Computed values

Within r²SCAN, decohesion between adjacent (001) planes in tetragonal indium metal (In) (space group I4/mmm) (body-centred tetragonal structure) (remark: this method missed its lab check; in r2SCAN the structure is unstable, or nearly so, even before it's strained; leaves out plastic flow and lattice trapping) is found to have a Griffith mode-I fracture toughness (lowest over the crack front's directions) of 0.102 MPa m^0.5 and a Griffith mode-I fracture toughness (highest over the crack front's directions) of 0.108 MPa m^0.5.
Cleavage on the (-111) plane of Ga2O3 (space group C2/m) (β-gallia-type structure, axes b < c < a, β = 104°) was studied in r²SCAN (remark: this method missed its lab check; leaves out plastic flow and lattice trapping), where its Griffith mode-I fracture toughness (lowest over the crack front's directions) equals 0.83 MPa m^0.5 and its Griffith mode-I fracture toughness (highest over the crack front's directions) equals 0.87 MPa m^0.5.
Cleavage on the (111) plane of NiSi2 (space group Fm-3m) (fluorite-type structure) was studied in r²SCAN (remark: this method missed its lab check; leaves out plastic flow and lattice trapping), where its Griffith mode-I fracture toughness (lowest over the crack front's directions) equals 0.66 MPa m^0.5 and its Griffith mode-I fracture toughness (highest over the crack front's directions) equals 0.69 MPa m^0.5.
Within r²SCAN, decohesion between adjacent (11-20) planes in rhombohedral lithium metatantalate (LiTaO3) (space group R3c) (LiNbO3-type) (remark: this method missed its lab check; may depend on the slab's thickness; the slab may have begun to change phase, so it may depend on the thickness; leaves out plastic flow and lattice trapping) is found to have a Griffith mode-I fracture toughness (lowest over the crack front's directions) of 0.81 MPa m^0.5 and a Griffith mode-I fracture toughness (highest over the crack front's directions) of 0.83 MPa m^0.5.
Decohesion between adjacent (010) planes in monoclinic hafnium dioxide (HfO2) (space group P2_1/c) (monoclinic baddeleyite phase, a < b < c, β = 100°) was studied in r²SCAN (remark: this method missed its lab check; may depend on the slab's thickness; the slab may have begun to change phase, so it may depend on the thickness; leaves out plastic flow and lattice trapping), where its Griffith mode-I fracture toughness (lowest over the crack front's directions) equals 1.02 MPa m^0.5 and its Griffith mode-I fracture toughness (highest over the crack front's directions) equals 1.10 MPa m^0.5.
Cleavage on the (111) plane of RhAl (space group Pm-3m) was studied in r²SCAN (remark: this method missed its lab check; leaves out plastic flow and lattice trapping), where its Griffith mode-I fracture toughness equals 1.25 MPa m^0.5.
Within r²SCAN, decohesion between adjacent (211) planes in cubic nickel monoaluminide (NiAl) (space group Pm-3m) (remark: this method missed its lab check; leaves out plastic flow and lattice trapping) is found to have a Griffith mode-I fracture toughness (lowest over the crack front's directions) of 0.97 MPa m^0.5 and a Griffith mode-I fracture toughness (highest over the crack front's directions) of 1.03 MPa m^0.5.
Decohesion between adjacent (11-22) planes in hexagonal tantalum(III) nitride (TaN) (space group P-6m2) (WC-type) was studied in r²SCAN (remark: this method missed its lab check; leaves out plastic flow and lattice trapping), where its Griffith mode-I fracture toughness (lowest over the crack front's directions) equals 2.08 MPa m^0.5 and its Griffith mode-I fracture toughness (highest over the crack front's directions) equals 2.16 MPa m^0.5.
Within r²SCAN, decohesion between adjacent (110) planes in cubic molybdenum (Mo) (space group Im-3m) (remark: this method missed its lab check; leaves out plastic flow and lattice trapping) is found to have a Griffith mode-I fracture toughness (lowest over the crack front's directions) of 1.42 MPa m^0.5 and a Griffith mode-I fracture toughness (highest over the crack front's directions) of 1.48 MPa m^0.5.
Cleavage on the (001) plane of TaAl3 (space group I4/mmm) (D022 structure) was studied in r²SCAN (remark: this method missed its lab check; leaves out plastic flow and lattice trapping), where its Griffith mode-I fracture toughness (lowest over the crack front's directions) equals 1.13 MPa m^0.5 and its Griffith mode-I fracture toughness (highest over the crack front's directions) equals 1.14 MPa m^0.5.
Cleavage on the (01-12) plane of Al2O3 (space group R-3c) (corundum-type structure) was studied in r²SCAN (remark: this method missed its lab check; leaves out plastic flow and lattice trapping), where its Griffith mode-I fracture toughness (lowest over the crack front's directions) equals 1.29 MPa m^0.5 and its Griffith mode-I fracture toughness (highest over the crack front's directions) equals 1.30 MPa m^0.5.
Within r²SCAN, decohesion between adjacent (10-10) planes in hexagonal gallium mononitride (GaN) (space group P6_3mc) (B4 structure) (remark: this method missed its lab check; leaves out plastic flow and lattice trapping) is found to have a Griffith mode-I fracture toughness (lowest over the crack front's directions) of 1.06 MPa m^0.5 and a Griffith mode-I fracture toughness (highest over the crack front's directions) of 1.07 MPa m^0.5.
Within r²SCAN, decohesion between adjacent (110) planes in cubic iron monoaluminide (FeAl) (space group Pm-3m) (remark: this method missed its lab check; a lower, probably false magnetic state was set aside; leaves out plastic flow and lattice trapping) is found to have a Griffith mode-I fracture toughness (lowest over the crack front's directions) of 1.19 MPa m^0.5 and a Griffith mode-I fracture toughness (highest over the crack front's directions) of 1.30 MPa m^0.5.
Decohesion between adjacent (100) planes in cubic tantalum(IV) carbide (TaC) (space group Fm-3m) was studied in r²SCAN (remark: this method missed its lab check; leaves out plastic flow and lattice trapping), where its Griffith mode-I fracture toughness (lowest over the crack front's directions) equals 1.45 MPa m^0.5 and its Griffith mode-I fracture toughness (highest over the crack front's directions) equals 1.46 MPa m^0.5.
Decohesion between adjacent (001) planes in tetragonal moly disilicide (MoSi2) (space group I4/mmm) (C11b phase) was studied in r²SCAN (remark: this method missed its lab check; leaves out plastic flow and lattice trapping), where its Griffith mode-I fracture toughness (lowest over the crack front's directions) equals 1.57 MPa m^0.5 and its Griffith mode-I fracture toughness (highest over the crack front's directions) equals 1.58 MPa m^0.5.
Decohesion between adjacent (100) planes in cubic scandium trialuminide (Al3Sc) (space group Pm-3m) (L12 structure) was studied in r²SCAN (remark: this method missed its lab check; leaves out plastic flow and lattice trapping), where its Griffith mode-I fracture toughness equals 0.76 MPa m^0.5.
Within r²SCAN, decohesion between adjacent (001) planes in tetragonal magnesium difluoride (MgF2) (space group P4_2/mnm) (rutile structure) (remark: this method missed its lab check; leaves out plastic flow and lattice trapping) is found to have a Griffith mode-I fracture toughness (lowest over the crack front's directions) of 0.63 MPa m^0.5 and a Griffith mode-I fracture toughness (highest over the crack front's directions) of 0.65 MPa m^0.5.
Decohesion between adjacent (001) planes in tetragonal titanium trialuminide (TiAl3) (space group I4/mmm) (Strukturbericht D0_22) was studied in r²SCAN (remark: this method missed its lab check; r2SCAN probably overstates the clean faces' magnetism; leaves out plastic flow and lattice trapping), where its Griffith mode-I fracture toughness (lowest over the crack front's directions) equals 0.90 MPa m^0.5 and its Griffith mode-I fracture toughness (highest over the crack front's directions) equals 0.91 MPa m^0.5.
Within r²SCAN, decohesion between adjacent (211) planes in cubic aluminium (Al) (space group Fm-3m) (remark: this method missed its lab check; leaves out plastic flow and lattice trapping) is found to have a Griffith mode-I fracture toughness (lowest over the crack front's directions) of 0.52 MPa m^0.5 and a Griffith mode-I fracture toughness (highest over the crack front's directions) of 0.53 MPa m^0.5.
Cleavage on the (110) plane of InAs (space group F-43m) was studied in r²SCAN (remark: this method missed its lab check; leaves out plastic flow and lattice trapping), where its Griffith mode-I fracture toughness (lowest over the crack front's directions) equals 0.292 MPa m^0.5 and its Griffith mode-I fracture toughness (highest over the crack front's directions) equals 0.316 MPa m^0.5.
Decohesion between adjacent (211) planes in cubic barium difluoride (BaF2) (space group Fm-3m) (fluorite structure) was studied in r²SCAN (remark: this method missed its lab check; leaves out plastic flow and lattice trapping), where its Griffith mode-I fracture toughness (lowest over the crack front's directions) equals 0.283 MPa m^0.5 and its Griffith mode-I fracture toughness (highest over the crack front's directions) equals 0.284 MPa m^0.5.
Decohesion between adjacent (111) planes in cubic iridium (Ir) (space group Fm-3m) was studied in r²SCAN (remark: this method missed its lab check; leaves out plastic flow and lattice trapping), where its Griffith mode-I fracture toughness equals 1.80 MPa m^0.5.
Decohesion between adjacent (111) planes in cubic metallic rhodium (Rh) (space group Fm-3m) was studied in r²SCAN (remark: this method missed its lab check; leaves out plastic flow and lattice trapping), where its Griffith mode-I fracture toughness (lowest over the crack front's directions) equals 1.43 MPa m^0.5 and its Griffith mode-I fracture toughness (highest over the crack front's directions) equals 1.44 MPa m^0.5.
Decohesion between adjacent (01-12) planes in rhombohedral lithium metaniobate (LiNbO3) (space group R3c) (LiNbO3-type) was studied in r²SCAN (remark: this method missed its lab check; may depend on the slab's thickness; leaves out plastic flow and lattice trapping), where its Griffith mode-I fracture toughness (lowest over the crack front's directions) equals 0.56 MPa m^0.5 and its Griffith mode-I fracture toughness (highest over the crack front's directions) equals 0.57 MPa m^0.5.
Decohesion between adjacent (210) planes in cubic titanium(III) nitride (TiN) (space group Fm-3m) was studied in r²SCAN (remark: this method missed its lab check; r2SCAN probably overstates the clean faces' magnetism; leaves out plastic flow and lattice trapping), where its Griffith mode-I fracture toughness (lowest over the crack front's directions) equals 1.54 MPa m^0.5 and its Griffith mode-I fracture toughness (highest over the crack front's directions) equals 1.57 MPa m^0.5.